Simulation summary

Compound & Symmetry & Case & Theory & Remark & Result \\
\hline
trigonal InZnCsCl$_{6}$ & P312 & - & optPBE-vdW & doubtful & m$_{h}$* (harmonic average over directions) 3.558 mₑ \\
tetragonal HgK$_{2}$SiTe$_{4}$ & I-42m & uniaxial strain ∥ [001]: +1.5%, transverse dimensions constant & MVS & doubtful & m$_{h}$* (harmonic average over directions) 0.795 mₑ \\
monoclinic C$_{4}$H$_{2}$N$_{10}$O$_{7}$ & Pc & - & DFT-LDA & - & m$_{h}$* (harmonic average over directions) 3.030 mₑ \\
wolframite indium niobate & - & -1% isotropic strain within the (001) plane & MGGAC & doubtful & m$_{h}$* (harmonic average over directions) 1.996 mₑ \\
tetragonal Ba$_{5}$As$_{2}$OSe & P4/mmm & - & r2SCAN meta-GGA & - & m$_{h}$* (harmonic average over directions) 0.338 mₑ; median photon energy of the optical transitions 4.014 eV \\
monoclinic C$_{14}$H$_{14}$I$_{6}$Sn & Cc & - & HSE06 hybrid DFT & doubtful & m$_{h}$* (harmonic average over directions) 0.971 mₑ \\
brownmillerite In$_{2}$Sr$_{2}$O$_{5}$ & Ima2 & -0.8% isotropic strain within the (100) plane & r2SCAN meta-GGA & doubtful & m$_{h}$* (harmonic average over directions) 0.729 mₑ \\
orthorhombic Y$_{2}$GaN$_{3}$ & Amm2 & - & r2SCAN meta-GGA & - & m$_{h}$* (harmonic average over directions) 0.308 mₑ \\
orthorhombic silica (SiO$_{2}$) & Ama2 & - & r2SCAN meta-GGA & - & m$_{h}$* (harmonic average over directions) 4.206 mₑ \\
triclinic Ga$_{2}$CdZnCu$_{2}$S$_{6}$ & P1 & ε$_{biax}$ = +2.4% in the (001) plane, all other strains zero & BEEF-vdW & - & m$_{h}$* (harmonic average over directions) 0.381 mₑ \\
Li2MoO4 & Fd-3m & - & LAK & doubtful & m$_{h}$* (harmonic average over directions) 1.953 mₑ \\
cubic barium zirconate & - & -1% isotropic strain within the (110) plane & r2SCAN meta-GGA & doubtful & m$_{h}$* (harmonic average over directions) 1.258 mₑ \\
rhombohedral CrLi$_{3}$O$_{3}$H$_{3}$ & R3 & same cell size and shape as Li$_{3}$MoO$_{3}$H$_{3}$ & TASK & doubtful & m$_{h}$* (harmonic average over directions) 4.128 mₑ \\
trigonal CsGeO$_{6}$Cl & P312 & ε_[11-20] = -0.8%, uniaxial & DFT (PBEsol) & doubtful & m$_{h}$* (harmonic average over directions) 5.158 mₑ \\
triclinic PtHfS$_{4}$ & P1 & at a pressure of 3 GPa & rev-vdW-DF2 & - & m$_{h}$* (harmonic average over directions) 0.710 mₑ \\
monoclinic O$_{2}$BrF & Cc & - & r2SCAN+D3(BJ) & doubtful: two programs disagree under rev-vdW-DF2 & m$_{h}$* (harmonic average over directions) 1.730 mₑ \\
tetragonal Ag$_{2}$MgGeS$_{4}$ & I-42m & - & AM05 & - & m$_{h}$* (harmonic average over directions) 0.405 mₑ \\
ZnZrO3 & R3c & - & DFT (PBEsol) & - & m$_{h}$* (harmonic average over directions) 2.646 mₑ \\
triclinic Ge$_{8}$H$_{24}$N$_{6}$NiO$_{4}$ & P-1 & - & r2SCAN+rVV10 & - & m$_{h}$* (harmonic average over directions) 3.283 mₑ; maximum atom-resolved spin moment 1.555 Bohr magnetons \\
monoclinic Na$_{3}$SiTe$_{3}$ & C2/m & - & r2SCAN meta-GGA & - & m$_{h}$* (harmonic average over directions) 0.898 mₑ \\
triclinic C$_{4}$H$_{12}$P$_{10}$S$_{8}$ & P-1 & at a pressure of 2 GPa & N12 & - & m$_{h}$* (harmonic average over directions) 0.748 mₑ \\
tetragonal HgMgGe$_{2}$P$_{4}$ & I-4 & ε_[001] = +1.2%, uniaxial & r2SCAN meta-GGA & - & m$_{h}$* (harmonic average over directions) 0.296 mₑ; median photon energy of the optical transitions 3.946 eV; elastic strain energy 0.559 meV per atom; uniaxial stress σ (positive in tension) 0.728 GPa \\
α-calcium fluoride & - & ε_[111] = +1%, uniaxial & r2SCAN meta-GGA & - & m$_{h}$* (harmonic average over directions) 1.991 mₑ; elastic strain energy 0.383 meV per atom; uniaxial stress σ (positive in tension) 0.912 GPa \\
kyanite (Al$_{2}$SiO$_{5}$) & - & ε_[100] = -1.6%, uniaxial & r2SCAN+D4 & - & m$_{h}$* (harmonic average over directions) 2.507 mₑ \\
rock-salt MgSe & Fm-3m & at 2 GPa & DFT (PBEsol) & - & m$_{h}$* (harmonic average over directions) 0.348 mₑ \\
tetragonal CrLiKO$_{4}$ & I-4 & +1% isotropic strain within the (001) plane & r2SCAN meta-GGA & doubtful & m$_{h}$* (harmonic average over directions) 6.102 mₑ \\
monoclinic Bi$_{2}$Hg$_{3}$S$_{2}$Cl$_{8}$ & C2/m & - & r2SCAN+D4 & - & m$_{h}$* (harmonic average over directions) 1.598 mₑ \\
rhombohedral GaTlF$_{6}$ & R-3 & ε$_{biax}$ = +3% in the (0001) plane, all other strains zero & GLLB-SC & doubtful & m$_{h}$* (harmonic average over directions) 2.230 mₑ \\
orthorhombic C$_{5}$H$_{3}$At$_{2}$N & Fmm2 & - & BEEF-vdW & - & m$_{h}$* (harmonic average over directions) 1.400 mₑ \\
cubic Li$_{9}$NO$_{3}$ & Pm-3m & - & DFT (PBEsol) & - & m$_{h}$* (harmonic average over directions) 1.458 mₑ; arithmetic mean of the Voigt and Reuss shear moduli 64.59 GPa; VRH Young's modulus 150.0 GPa; elastic stiffness c11 160.0 GPa; elastic stiffness c12 30.56 GPa \\
monoclinic gold(III) chloride (AuCl$_{3}$) & P2$_{1}$/c & -0.5% isotropic strain within the (001) plane & r2SCAN+D3(BJ) & doubtful & m$_{h}$* (harmonic average over directions) 1.846 mₑ \\
tetragonal InCuCa$_{2}$O$_{3}$S & P4/nmm & - & r2SCAN meta-GGA & - & m$_{h}$* (harmonic average over directions) 1.195 mₑ; median photon energy of the optical transitions 6.772 eV \\